Calculated properties

Crystal, Case, Method, Remark, "log10(net TOF / s⁻¹) at 150 °C, without competing reactions", "log10(net TOF / s⁻¹) at 250 °C, without competing reactions", "log10(net TOF / s⁻¹) at 350 °C, without competing reactions", "log10(net TOF / s⁻¹) at 450 °C, without competing reactions"
bare TiN(100), "reaction C4H10O3P* + H2 → BuPO3H2 + H* at a full inhibitor layer of butylphosphonic acid (bound by BuPO3H2 → PC4H10O3* + ½ H2; 5.6 per nm²), 1.78 nm² cell, gas at 10 Pa", transition-state theory on rev-vdW-DF2//r2SCAN+rVV10, r2SCAN+rVV10 missed its lab check on layers' densities and losses; a higher saddle may lie on the way, -31.7, -23.6, -19.0, -16.0